DFT results

Formula & Symmetry & Case & Method & Remark & Result \\
\hline
trigonal Ba$_2$Rh(11$\bar{2}$0) surface & #164 & 6.6 Å film & r2SCAN & - & DOS within ~0.2 eV of E$_F$ 0.813 states/eV per atom \\
Al4PAs2Sb & I-42m & (100) surface, 14.4 Å film & PBEsol+D3(BJ) & - & electron affinity (EA) 4.77 eV \\
K2TlPO4 & Imm2 & - & MACE-MPA-0 (machine-learned potential) & - & volume 18.2 Å³ per atom \\
tetragonal CaLa$_2$Pd$_2$(1 0 1) surface & #127 & 12.7 Å film & HSE06 & doubtful: it includes the strain energy of another functional's geometry & surface energy per unit area 0.94 J/m2 \\
In5GaAs2Sb4 & Cm & Sn substituting for In (site 2 of 5), 1 in 15 & SevenNet-0 (machine-learned potential) & - & ΔE$_{sub}$ 0.33 eV \\
Y$_2$PtIn & - & (110)-oriented slab, about 10 Å thick (on the ordered crystal's own axes), with Cd for the outermost In & r2SCAN & - & computed band-gap energy 0.00 eV \\
lacunar spinel V$_4$GaSe$_8$(0 0 1) surface & #216 & 10.0 Å film & HISS & - & net magnetic moment μ 0.54 Bohr magnetons per atom \\
trigonal SrCa$_2$N$_2$(11$\bar{2}$0) surface & #164 & 5.9 Å film & HSE06 & - & surface energy per unit area 1.19 J/m2 \\
tetragonal YAsTe & #129 & - & vdW-DF3-opt2 & - & DOS within ~0.4 eV of E$_F$ 0.336 states/eV per atom \\
tetragonal CsRbBa$_2$AsSb & #99 & - & evGW0@r2SCAN & - & computed band-gap energy 1.45 eV \\
orthorhombic ZrSnSe$_4$ & #44 & - & r2SCAN+rVV10 & - & enthalpy of formation -0.95 eV atom⁻¹ \\
hexagonal Li$_2$Ba$_2$SbBi & #187 & - & r2SCAN+D4 & - & electron effective mass 0.36 m_e \\
orthorhombic HfTi$_2$SiO$_8$ & #35 & - & MACE-MPA-0 (machine-learned potential) & - & lowest ω$_{opt}$(Γ) (< 0 if imaginary) -70.55 cm^-1 \\
hexagonal TaCrGaC & #187 & - & PBEsol+DMFT & - & maximum PM-phase persistent d-shell moment 0.684 Bohr magnetons; maximum short-time (τ = 0) d-shell moment 2.084 Bohr magnetons \\
cubic Sc$_6$Sn$_2$O(1 1 1) surface & #225 & 15.3 Å film & LDA & doubtful: it includes the strain energy of another functional's geometry & surface energy per unit area 1.46 J/m2 \\
tetragonal Fe$_5$Ga$_2$Al & #139 & tin at the gallium position, 25% Sn & r2SCAN & - & DOS within ~0.4 eV of E$_F$ 0.804 states/eV per atom; spin polarisation near the Fermi level -54.04 %; total magnetic moment per cell 22.41 Bohr magnetons; max. atomic spin moment m$_s$ 2.684 Bohr magnetons \\